Simulation summary

Calculations on MgLa₂O₄ (space group Imma) with vdW-DF-cx (remark: doubtful: it includes the strain energy of another functional's geometry) yield a heat of formation of -3.23 eV per atom.
Calculations on VWAgPt (space group Pmmm) with hybrid DFT (HSE06) yield a heat of formation of 0.21 eV per atom.
With mBEEF, we obtain for Ti₇Au (space group P4/mmm) a heat of formation of -0.13 eV per atom.
Calculations on Al₇As₄Sb₃ (space group R3m) with GAM yield a heat of formation of 0.29 eV per atom.